Computed values

At the r2SCAN+rVV10 level, the TMIn precursor adsorbed on a bare (110)-oriented In0.5Ga0.5As substrate (molecular adsorbate, areal density 0.69 nm⁻²) (remark: partly dissociated, with a bond stretched by over 18%; the alloy is an ordered stand-in) shows a shortest bond from adsorbate In to surface As of 2.68 Å, a shortest bond from adsorbate C to surface Ga of 2.02 Å and a largest change in In-C bond length on adsorption of 0.539 Å.